DFT results

As measured, BaO (Fm-3m) has a band gap of 4.2 eV (single crystal). r²SCAN predicts that BaO (space group P63/mmc) has a computed band gap of 2.53 eV.

r²SCAN predicts that Ba11Ir3O18(O2)2 (space group C2221) has a net moment of 0.00 μB/atom.

r²SCAN gives Ni$_{5}$B$_{3}$ (space group P4/mmm) a net moment of 0.00 μB/atom.

r2SCAN+rVV10 gives TaScO$_{3}$S (space group P2/c) an energy of formation of -2.97 eV/atom.

r²SCAN predicts that thiospinel Rh$_{2}$CoS$_{4}$ has a computed band gap of 0.49 eV.

r²SCAN gives BaZnW2Te6 (space group Cmcm) a volume of 32.7 Å³/atom.

r²SCAN gives GaFeMg (space group Cmcm) a density of 5.36 g/cm³, an energy above competing phases of 38 meV/atom, a cohesive energy of 3.18 eV/atom and a states at Fermi level of 0.39 per eV per atom.

r2SCAN+rVV10 predicts that Cr$_{2}$YAs$_{3}$ (space group P6$_{3}$/mmc) has a volume of 18.9 Å³/atom.

r²SCAN gives MoBiCsSe$_{5}$ (space group Pmna) a net moment of 0.00 μB/atom.

r²SCAN gives Li$_{6}$O$_{4}$ (space group C2/m) a volume of 8.3 Å³/atom.

r²SCAN gives ScAuO (space group P$\bar{1}$) an energy of formation of -2.35 eV/atom.

r²SCAN gives Ti6Cr6SnGe5 (space group P21/m) a computed band gap of 0.00 eV.

r2SCAN+D4 gives C$_{10}$N$_{2}$SeF$_{6}$ (space group P2$_{1}$) a net moment of 0.00 μB/atom.

r²SCAN gives AlMn$_{3}$Nb$_{2}$(21$\bar{3}$0) (space group P6$_{3}$/mmc) a surface energy of 2.32 J/m2.

r2SCAN+rVV10 gives Ge$_{5}$Te$_{3}$ (space group C2/m) a net moment of 0.00 μB/atom.

HSE06, with r2SCAN's spin-orbit correction predicts that ordered Mg$_{0.25}$Zn$_{0.75}$Se (space group I$\bar{4}$2m) has a computed band gap in the cell of 2.50 eV.

r²SCAN gives CaCO$_{3}$ (space group P2$_{1}$2$_{1}$2$_{1}$) a net moment of 0.00 μB/atom.

r2SCAN+rVV10 predicts that Y$_{2}$SbO$_{5}$ (space group P2$_{1}$/c) has a computed least direct gap of 1.07 eV.

r2SCAN+U predicts that W$_{3}$Bi$_{17}$O$_{33}$ (space group P1) has a volume of 16.1 Å³/atom.

r²SCAN predicts that ZnFe$_{6}$ (space group R$\bar{3}$m) has a volume of 12.3 Å³/atom.

r2SCAN+DMFT at 600 K with a fixed double counting, paramagnetic predicts that Hf6CrMn3Ga2N2 (space group R-3m) (double counting: fixed, bands: r2scan, kelvin: 600) has a paramagnet's gap by DMFT of 0.0 eV, a lasting local moment by DMFT of 1.84 μB and an instantaneous local moment by DMFT of 2.66 μB.

r2SCAN+rVV10 predicts that TaSc$_{2}$MgS$_{6}$ (space group Pm) has a volume of 19.9 Å³/atom.

r2SCAN+rVV10 predicts that WRuO$_{5}$ (space group P2$_{1}$) has an energy of formation of -1.81 eV/atom.

r²SCAN gives NiFe$_{2}$(103) (space group I4/mmm) a work function of 4.82 eV.

r²SCAN gives NiTcSi$_{2}$ (space group P2$_{1}$) a shear modulus of 90 GPa and a Young's modulus of 237 GPa.

r²SCAN predicts that Cr$_{5}$Ge (space group C2/m) has a net moment of 0.00 μB/atom.

AFQMC on cohesion (against r2SCAN+rVV10) gives TeSeO$_{6}$ (space group R$\bar{3}$) a correction by AFQMC to the cohesive energy of -0.21 eV per atom.

r2SCAN+rVV10 gives NbTaAg$_{2}$Te$_{5}$ (space group P1) a density of 7.85 g/cm³, an energy above competing phases of 80 meV/atom, a cohesive energy of 4.05 eV/atom and a states at Fermi level of 0.34 per eV per atom.

r²SCAN predicts that Hf$_{3}$O$_{5}$ (space group I$\bar{4}$m2) has a net moment of 0.00 μB/atom.

r²SCAN gives CaMn2Si2 (space group I4/mmm) an energy of formation of -0.49 eV/atom.

r2SCAN+U predicts that Ir$_{2}$CoNiO$_{6}$ (space group Pmn2$_{1}$) has a density of 9.71 g/cm³, an energy above competing phases of 49 meV/atom and a states at Fermi level of 0.28 per eV per atom.

r²SCAN predicts that Ga$_{5}$Si (space group C2/c) has an energy of formation of 0.19 eV/atom.